crystal & symmetry & system & method & remark & result \\
\hline
Sn$_2$Pd$_4$ScY & R-3m & (11-20) surface, t$_{film}$ = 6.9 Å & PBEsol & - & γ$_{surf}$ 1.22 J m-2 \\
MoTiC & I4$_1$md & (110) surface, t$_{film}$ = 6.0 Å & r2SCAN & - & mean density of states in a window of roughly ±0.2 eV centred on E$_F$ 0.535 states/eV per atom \\
Ga$_3$Zn$_4$AgSr$_2$ & P-4m2 & neutral zinc interstitial, periodic cell with 30 atoms & r2SCAN & - & largest atomic shift in the host crystal 0.934 Å \\
monoclinic Pt$_3$Si & - & lead-for-silicon substitution, substituted fraction x = 1/8 & PBEsol & - & mean density of states in a window of roughly ±0.4 eV centred on E$_F$ 0.351 states/eV per atom \\
Al$_4$Ga$_4$NP$_7$ & P1 & indium-for-gallium substitution (site 1 of 4), substituted fraction x = 1/8 & vdW-DF3-opt1 & doubtful: it includes the strain energy of another functional's geometry & substitution energy E$_{sub}$ 0.68 eV \\
CuNb$_2$CS$_2$ & P3m1 & neutral antisite copper on the sulfur sublattice (6-fold site), relative to the pure elements, supercell of 24 atoms & MACE-MPA-0 (machine-learned potential) & - & E$_{form}$ 2.61 eV \\
AlInCu$_2$SSe$_3$ & P1 & neutral missing sulfur atom, relative to the pure elements, supercell of 40 atoms & PET-OMat-S (machine-learned potential) & - & E$_{form}$ 2.66 eV \\
TiTa$_2$Ba$_3$O$_9$ & P-3m1 & - & PBEsol & - & mean density of states in a window of roughly ±0.4 eV centred on E$_F$ 0.231 states/eV per atom; alloy formation enthalpy from the Pm-3m parent compounds BaTiO$_3$ and BaTaO$_3$ -38.95 meV atom⁻¹ \\
Mg4RhAu & P2/m & - & PBEsol & - & computed bandgap 0.00 eV \\
URb$_2$O$_4$ & I4/mmm & (100) surface, t$_{film}$ = 8.7 Å & r2SCAN & - & computed bandgap 1.56 eV \\
CdV$_2$Cl$_6$ & C2/m & nanosheet, 2L & HSE06 & not the ground state & E$_{vac}$ − E$_{VBM}$ 6.44 eV \\
PtLaSb & P6$_3$/mmc & cadmium-for-antimony substitution, substituted fraction x = 1/8 & HSE06 & - & computed energy gap between occupied and unoccupied states 0.000 eV \\